NdNi2Ge2(103) slab (I4/mmm, no. 139), slab: large by BEEF-vdW, on RPBE's structures => H adsorption energy (BEEF-vdW) 0.08 eV, S adsorption energy (BEEF-vdW) -1.63 eV, BEEF-vdW adsorption energy of H relative to that of S 1.70 eV
Ni5RhIn3Sn3 (Pmm2), (100) surface by BEEF-vdW, on RPBE's structures => H adsorption energy (BEEF-vdW) -0.51 eV, S adsorption energy (BEEF-vdW) -1.40 eV, BEEF-vdW adsorption energy of H relative to that of S 0.89 eV
La3Ta2P2N4 (I4/mmm), (001) surface by BEEF-vdW, on RPBE's structures => H adsorption energy (BEEF-vdW) 0.81 eV
Mn4Fe3Al(001) slab (Pmmm, no. 47), slab: large by BEEF-vdW, on RPBE's structures => H adsorption energy (BEEF-vdW) -0.42 eV, S adsorption energy (BEEF-vdW) -2.93 eV, BEEF-vdW adsorption energy of H relative to that of S 2.51 eV